First-principles data

Formula; Functional; Remark; E_ads relative to the isolated atom, incorporated or surface-restructured configuration [eV]
isolated Cu adatom on Al(110); r²SCAN+rVV10; "this method missed its lab check on metal adatoms; one such structure, met by chance"; -4.195
one molybdenum adatom on a 1×1 commensurate silver overlayer two atomic layers thick on Ru(0001); r²SCAN+rVV10; "this method missed its lab check on metal adatoms; a lower site may have been missed; the added element's arrangement is assumed; one such structure, met by chance"; -2.232
single Mo adatom on one-layer MoTe2; r²SCAN+rVV10; "this method missed its lab check on metal adatoms; functionals disagree on its spin; one such structure, met by chance"; -3.242
a single Ru adatom on Co(0001) with a quarter monolayer of C; RPBE; "the same calculation in r2SCAN+rVV10 missed its lab check on metal adatoms; the added element's arrangement is assumed; one such structure, met by chance"; -6.490